formula  symmetry  case  method  remark  result  experiment
LiYSe₂  No. 156  -  DFT (PBEsol)  doubtful: two programs disagree under PBEsol; without LO-TO splitting  highest phonon wavenumber at q = 0 (without LO–TO splitting) 367 cm⁻¹  -
Cu₃SbSe₄  No. 215  -  r2SCAN meta-GGA  -  ρ 5.759 g/cm^3; mean nearest-neighbour (NN) spacing 2.427 Å; cell length a 5.658 Å; ⟨dNN⟩ (Sb site, 4-fold coordination) 2.617 Å  Cu3SbSe4 (I-42m): density = 6 g/cm³ (298 K, pycnometric)
Sr₂Mg₃O₅  No. 71  +0.8% uniaxial deformation along [001]  SevenNet-l3i5+D3(BJ) (machine-learned potential)  -  energy difference ΔE with respect to the unstrained lattice 0.465 meV atom⁻¹; axial stress under uniaxial loading (tensile positive) 1.424 GPa  -
TiMoGe  No. 129  -  HSE06 hybrid DFT  -  K0 187 GPa  -
ZnY₃N  No. 47  at the lattice parameters of MgY₃N  optPBE-vdW  -  density of electronic states g(E) within roughly 0.2 eV on either side of the Fermi level 0.791 states/eV per atom  -
SrPdO3  C2/m  +2% biaxial strain in the (010) plane  SOGGA11  -  relative permittivity εr (electronic contribution, averaged over directions) 5.319; static refractive index n(0) averaged over directions 2.306  -
SiS₂  No. 136  -  HSE06 hybrid DFT  -  calculated smallest direct gap 0.868 eV  -
AsP₃O₄F₄  No. 1  -  r2SCAN+D3(BJ)  -  lowest Γ-point phonon frequency excluding acoustic modes (imaginary reported as negative) 56.80 cm⁻¹  -
CaSF  No. 12  -  DFT-LDA  -  average electron effective mass 1.17 m_e  -
SrCaYAgSe₄  No. 10  (001) plane strained biaxially by +0.8%  AM05  -  calculated smallest direct gap 1.368 eV  -
wolframite InTaO₄  No. 13  -  r2SCAN meta-GGA  -  shortest center-to-vertex distance in the Ta coordination polyhedron 1.891 Å; longest Ta bond length in the first coordination shell 2.128 Å  -
ZrAgSn  No. 107  -  MACE-MPA-0 (machine-learned potential)  -  K0 81 GPa  -
Ru₂NiAl₃  No. 164  2.5 GPa  DFT (PBEsol)  -  calculated band gap 0.00 eV  -
PrSF  P4/nmm  -  DFT (PBEsol)  -  maximum spin magnetic moment on a single atom 1.925 μB  -
MnGa  P213  at 15 GPa  HSE06 hybrid DFT  -  average volume per atom 13.5 Å^3/atom  -
Nb₂B  No. 160  -  HSE06 hybrid DFT  -  density of electronic states g(E) within roughly 0.2 eV on either side of the Fermi level 0.506 states/eV per atom  -
Cs₂Cu₂Cl₂IBr  No. 38  -  DFT (PBEsol)  -  average volume per atom 30.5 Å^3/atom  -
Cs₃KAu₂AsP  No. 6  (001) plane strained biaxially by +2%  r2SCAN meta-GGA  -  cell length a 6.601 Å; lattice parameter b 6.764 Å; c lattice constant 6.697 Å; ρ 5.533 g/cm^3; mean nearest-neighbour (NN) spacing 3.014 Å; shortest center-to-vertex distance in the Au coordination polyhedron 2.387 Å  -
Na₃TeF  No. 221  +3.6% strain along [111], no Poisson relaxation  r2SCAN+D4  without LO-TO splitting  highest phonon wavenumber at q = 0 (without LO–TO splitting) 225 cm⁻¹  -
TiRuPdPt  Pmmm  -  r2SCAN meta-GGA  -  room-temperature resistivity 21.0 μΩ·cm  -
ZrCu2Ni2Ga  Imm2  +1% biaxial strain in the (001) plane  HSE12  -  density of electronic states g(E) within roughly 0.2 eV on either side of the Fermi level 0.460 states/eV per atom; energy difference ΔE with respect to the unstrained lattice 1.792 meV atom⁻¹; mean in-plane normal stress in the tension-positive convention 1.970 GPa  -
KCaI₃  No. 63  -  optB88-vdW  -  calculated band gap 3.57 eV  -
CuBi2ReO6  C2/m  -  DFT (PBEsol)  -  formation energy from the elements -1.13 eV atom⁻¹  -
Cu₅Bi  No. 12  -  r2SCAN meta-GGA  -  average volume per atom 14.3 Å^3/atom  -